DyIrAl2 (Cmcm) by MACE-MPA-0 (machine-learned potential) (remark: not the ground state) → formation energy -0.85 eV atom⁻¹
TiWInC (P63mc) by LDA (VWN) → DOS near E_F (about ±0.2 eV) 0.415 states/eV per atom